| formula | case | method | remark | log10 of the site-normalised net rate (s⁻¹) at 250 °C, parallel reactions not considered | log10 of the site-normalised net rate (s⁻¹) at 400 °C, parallel reactions not considered | log10 of the site-normalised net rate (s⁻¹) at 550 °C, parallel reactions not considered |
|---|---|---|---|---|---|---|
| OH-terminated amorphous SiO2 (4.1 OH nm⁻²) | reaction O-H* + MoOCl4 → O-MoOCl3* + HCl at a full inhibitor layer of ethanol (bound by EtOH + OH* → C2H5O* + H2O; 3.4 per nm²), less one molecule per cell,, cell footprint 1.45 nm², gas pressure set to 10 Pa | transition-state theory on ωB97M-V//r2SCAN+rVV10 | not checked against measurements; an unconfirmed saddle; one patch of a glass that a learned potential made; the separated products may be too high; the slab has a lower form; with estimated vibrations | -0.4 | -0.6 | -0.6 |